DFT results

PBEsol+DMFT gives Ti substituting for Cr (site 2 of 2) in Cu2Cr3TaS8 (P2/m) (1 in 6) (remark: not the ground state) a max. long-lived d moment (PM state) of 2.875 μB and an instantaneous d-shell moment (maximum over sites) of 3.156 μB.
HISS gives the Cl4 K2 O2 Os1(101) surface (I4/mmm) (16.3 Å thick) (remark: doubtful: the cells may differ in a second way, such as a distortion that only some of them made, so their differences needn't come from the stated change) a theoretical electronic band gap of 4.17 eV.
GGA-PBEsol predicts that a (001)-oriented surface of NbVSi (niobium vanadium silicide) (Pnma) (3.9 Å thick) has a work function φ of 4.47 eV.
PET-MAD-S 1.6 (machine-learned potential) predicts that a neutral Sn vacancy (VSn) (next to 1 Ge and 3 Sn) in Ge1 Si1 Sn2 (P6₃mc) (32-atom cell, μi = μi(pure element)) has an E_form of 0.88 eV.
HISS gives the (010) surface of InGa2AsSb2 (Imm2) (12.9 Å film) a conduction band minimum below the vacuum level of 3.91 eV.
Experiment gives bulk Au3Cu (ordered L1_2, Pm-3m) a band gap of 0 eV (metallic, no gap). HSE predicts that a (100)-oriented surface of Au₃Cu intermetallic (Pmmn) (11.6 Å thick) has a theoretical electronic band gap of 0.00 eV.
SevenNet-0 (machine-learned potential) gives Sn-site Al (AlSn) in Ti₂ZnSn intermetallic (P4/mmm) (1 out of 8) a substitution energy E_sub of 0.08 eV.
r2SCAN+D3(BJ)-ATM predicts that a neutral Zr vacancy (VZr) (site 2 of 5) in Mg₃HfZr₁₂ intermetallic (P4/mmm) (32 atoms per supercell) has a near-Fermi-level density of states (DOS, window half-width ≈ 0.4 eV) of 1.049 states/eV per atom.
GGA-PBEsol gives Cd-site Ag (AgCd) (site 3 of 3) in Rb₂Cd₅As₄ (rubidium cadmium arsenide) (Cmcm) (1 out of 20) a theoretical energy gap between occupied and unoccupied states of 0.000 eV.
PET-OMat-S (machine-learned potential) predicts that YAgIn intermetallic (P6̄2m) has a modulus of rigidity (Hill average) of 32.81 GPa, a Hill-averaged Young's modulus of 84.85 GPa, a second-order elastic constant C11 of 110.7 GPa, a second-order elastic constant C12 of 41.38 GPa, a second-order elastic constant C13 of 57.06 GPa and a second-order elastic constant C33 of 84.05 GPa.
GGA-PBEsol gives Ag-site Hg (Hg_Ag) (site 2 of 4) in AgVO₃ (silver vanadium oxide) (P1) (1 out of 8) (remark: doubtful: it relaxed to a cell whose proportions differ from the given one's by over 8%) a total spin moment ms of the cell of 0.999 μB and a maximum site-projected spin moment of 0.166 μB.
HSE predicts that SrCaScCuO6 (F-43m) (remark: doubtful) has a theoretical electronic band gap of 0.87 eV.
r²SCAN predicts that C-site Ge (GeC) in C2 P1 Ta4 Zn1 (P6̄m2) (1 out of 8) has a substitution energy E_sub of 4.07 eV.
HSE gives Pd₂Ag₂Al intermetallic (I4/mmm) a near-Fermi-level density of states (DOS, window half-width ≈ 0.4 eV) of 0.225 states/eV per atom.
vdW-DF-C09 gives Ca₂IrZn₆ intermetallic (P3̄m1) (remark: doubtful: it includes the strain energy of another functional's geometry) a formation enthalpy of -0.28 eV per atom.
r2SCAN-L gives a (112̄0)-oriented surface of Ru₆Pt intermetallic (R3̄m) (4.0 Å thick) (remark: doubtful: it includes the strain energy of another functional's geometry) a surface energy σ of 2.59 J/m².